{"compound": "tetragonal InRu3Zr2", "space_group": "P4/mmm", "method": "HSE06", "volume [Å^3/atom]": 16.8}
{"compound": "Nb2V3Al", "space_group": "R-3m", "system": "+2.4% biaxial strain in the (11-20) plane, other dimensions held", "method": "r2SCAN", "remark": "without LO-TO splitting", "highest-frequency Γ mode without LO–TO splitting [cm-1]": 414}
{"compound": "tetragonal SnCuNi2", "space_group": "I4/mmm", "system": "under biaxial strain of +2% in the (001) plane", "method": "HSE06", "remark": "doubtful: it relaxed to a cell whose proportions differ from the given one's by over 8%", "calculated band gap [eV]": 0.00}
{"compound": "trigonal MgRbSbI6", "space_group": "P312", "system": "at a pressure of 4 GPa", "method": "BEEF-vdW", "calculated band gap [eV]": 2.32}
{"compound": "rhombohedral ordered Cd0.5Zn0.5Se0.5Te0.5", "space_group": "R3m", "method": "PBE0", "volume [Å^3/atom]": 28.9}
{"compound": "orthorhombic NbReB2", "space_group": "Amm2", "method": "PBEsol", "shear sound speed (polycrystalline) [km s⁻¹]": 3.848, "elastic Debye temperature θD [K]": 583.1}
{"compound": "monoclinic ordered Cd0.5Hg0.5S0.5Te0.5", "space_group": "Cm", "system": "+1.2% [010]/[001] shear strain", "method": "PET-OMAD-S (machine-learned potential)", "lowest q = 0 optical phonon frequency ν_opt (minus sign if imaginary) [cm-1]": 19.16}
{"compound": "tetragonal Mn2BaSb2", "space_group": "I4/mmm", "method": "HSE12s", "remark": "not the ground state; doubtful: it relaxed to a cell whose proportions differ from the given one's by over 8%; without LO-TO splitting", "highest-frequency Γ mode without LO–TO splitting [cm-1]": 191}